| formula | space group | case | method | remark | result |
|---|---|---|---|---|---|
| Nb4AgSnC2 | P-6m2 | (11-20) surface, 7.9 Å film | TM | doubtful: it includes the strain energy of another functional's geometry | surface energy per unit area 2.48 J m⁻² |
| 2H-VS2 | - | sheet, 3-layer slab | r2SCAN+rVV10 | - | work function φ 5.95 eV |
| SrZnBiSb | I4/mmm | (100) surface, 11.2 Å film | SG4 | - | work function φ 3.86 eV |
| ordered Mg2.5Zn0.5Ag | Pbam, orthorhombic | neutral vacancy on the Ag sublattice (VAg), 32-atom host supercell | HISS | - | average DOS within approximately ±0.4 eV of the Fermi level 0.247 states/eV per atom |
| Zr2Ta3Si4(010) surface | P21/c, monoclinic | 10.2 Å thick film | r2SCAN | - | average nearest-neighbour interatomic distance 2.569 Å; geometric slab thickness excluding atomic radii 9.038 Å; shortest nearest-neighbor distance 2.412 Å |
| In4GaAs5 | I-4 | - | PET-MAD-S 1.6 (machine-learned potential) | - | modulus of rigidity (Hill average) 27.96 GPa; polycrystalline Young's modulus (Hill) 71.99 GPa; elastic stiffness c11 86.87 GPa; elastic stiffness c12 37.18 GPa; elastic stiffness c13 44.75 GPa; elastic stiffness c33 80.53 GPa |
| 4Hb-TaSe2 | - | Se-site Sb (SbSe) (site 2 of 2), sublattice concentration 1/32 | MACE-MPA-0 (machine-learned potential) | doubtful: it includes the strain energy of another functional's geometry | substitution energy 1.77 eV |
| RuAl2 | I4/mmm, tetragonal | Ru-site Zr (ZrRu), sublattice concentration 1/9 | r2SCAN | - | substitution energy 3.55 eV |
| BaMn3O6 | C2/m, monoclinic | O-site N (NO) (site 6 of 7), sublattice concentration 1/24 | r2SCAN | not the ground state | average DOS within approximately ±0.4 eV of the Fermi level 0.116 states/eV per atom; spin polarisation in the vicinity of the Fermi level 97.74 %; total spin magnetic moment of the cell 43 μ_B; largest on-site spin moment 3.393 μ_B |
| ordered Hf0.5Ti0.5ZrCoSi2 | C222, orthorhombic | - | N12 | - | enthalpy of formation -0.78 eV atom⁻¹ |
| 4H-SiC | - | C-site P (PC) (site 2 of 2), sublattice concentration 1/16 | rSCAN | doubtful | substitution energy 3.19 eV |
| Cs2K2CdP2 | R-3m, rhombohedral | - | PBEsol | - | directional harmonic mean hole mass ⟨1/mh*⟩⁻¹ 1.282 m_0; modulus of rigidity (Hill average) 6.74 GPa; polycrystalline Young's modulus (Hill) 17.70 GPa; elastic stiffness c11 25.62 GPa; elastic stiffness c12 9.15 GPa |
| CaScSe2 | P4/mmm, tetragonal | - | r2SCAN+SOC | - | average DOS within approximately ±0.4 eV of the Fermi level 0.450 states/eV per atom |
| FeTeSe | P2/m, monoclinic | neutral vacancy on the Se sublattice (VSe), relative to the pure elements, supercell of 24 atoms | PBEsol | doubtful: the cell isn't fully relaxed | E_f 3.15 eV |
| ScIn2N3(010) surface | Immm, orthorhombic | 7.0 Å thick film | PBEsol | - | CBM depth below vacuum 3.64 eV |
| TaBi6O12 | R-3, rhombohedral | neutral Bi self-interstitial (Bi_{i}), relative to the pure elements, supercell of 38 atoms | PBEsol | - | E_f 1.40 eV |